compound	space group	case	method	net magnetization [μB/atom]
CoTiGe	P-62m	-	WC	0.05
VSrF6	R-3m	+1% biaxial strain in the (11-20) plane	DFT (PBEsol)	0.12